{"formula": "tetragonal MgHg3S4", "sg": "I-42m", "xc": "r2SCAN0+SOC", "average volume per atom [Å^3/atom]": 25}
{"formula": "cubic TaZnRhAl", "sg": "F-43m", "xc": "PET-OMAD-S (machine-learned potential)", "ΔE_f [eV atom⁻¹]": -0.4}
{"formula": "ScPtZn", "sg": "P-62m", "xc": "HSE06 hybrid DFT", "calculated E_gap [eV]": 0.0}
{"formula": "orthorhombic W2NbSi6", "sg": "Fmmm", "xc": "HSE06 hybrid DFT", "calculated E_gap [eV]": 0.0}